Within r2SCAN with spin-orbit coupling, Pt3Pb2Se2 (Cmcm) is found to have a signed inversion gap at the r2SCAN level (positive if normal, negative if inverted) of -0.11 eV.
hexagonal As2In2ORb2 (No. 194) was studied in r2SCAN with spin-orbit coupling, where its signed inversion gap at the r2SCAN level (positive if normal, negative if inverted) equals 0.27 eV.